Calculated properties

According to DFT-r2SCAN, PbTlBO3 (P3, No. 143) has a crystal density of 6.44 g/cc.
According to r2SCAN+rVV10, La2ON (R-3m, No. 166) has a crystal density of 7.26 g/cc, an energy relative to competing phases of -12 meV atom⁻¹, an atomization energy per atom of 6.47 eV per atom and an electronic density of states at the Fermi level N(E_F) of 0.29 per eV per atom.
At the DFT-r2SCAN level, Re2Sr2O3N3 (R-3m, No. 166) shows a crystal density of 8.67 g/cc, an atomization energy per atom of 5.80 eV per atom and an electronic density of states at the Fermi level N(E_F) of 0.21 per eV per atom.
At the DFT-r2SCAN level, potassium hexafluorobismuthate (P42/mcm, No. 132) shows a crystal density of 4.28 g/cc, an energy relative to competing phases of 5 meV atom⁻¹ and an atomization energy per atom of 3.43 eV per atom.
According to DFT-r2SCAN, ilmenite-type cadmium metagermanate has a crystal density of 6.83 g/cc, an energy relative to competing phases of 10 meV atom⁻¹ and an atomization energy per atom of 4.33 eV per atom. Measurements on CdGeO3 (diopside type, C2/c) find a density of 5.7 g/cm³ (direct density measurement).
According to r2SCAN+D4, zirconium tritelluride (P21/m, No. 11) has a crystal density of 6.58 g/cc and an electronic density of states at the Fermi level N(E_F) of 0.301 per eV per atom. As measured, ZrTe3 (P21/m) has a density of 6970 kg/m³.
At the DFT-PBEsol level, Cs3PO4 (R3m) shows a crystal density of 4.70 g/cc.
At the r2SCAN+rVV10 level, Sr3Ag4I (R-3m) shows a crystal density of 5.65 g/cc, an energy relative to competing phases of 20 meV atom⁻¹, an atomization energy per atom of 3.05 eV per atom and an electronic density of states at the Fermi level N(E_F) of 0.46 per eV per atom.
At the DFT-r2SCAN level, ZrB6 (Pm-3m, No. 221) shows a crystal density of 3.86 g/cc, an energy relative to competing phases of 383 meV atom⁻¹ and an atomization energy per atom of 6.19 eV per atom.
According to r2SCAN+D4, Bi2Ge3Te6 (R3m, No. 160) has a crystal density of 6.82 g/cc, an energy relative to competing phases of 61 meV atom⁻¹ and an electronic density of states at the Fermi level N(E_F) of 0.09 per eV per atom. When it is measured, the density is 7.15 g/cm³ (directly measured density).
According to DFT-PBEsol, CaCdTl4 (Cmmm) has a crystal density of 10.05 g/cc and an electronic density of states at the Fermi level N(E_F) of 0.45 per eV per atom.
At the DFT-r2SCAN level, YBiO5Te (Cm, No. 8) shows a crystal density of 6.85 g/cc, an energy relative to competing phases of 17 meV atom⁻¹ and an atomization energy per atom of 4.94 eV per atom.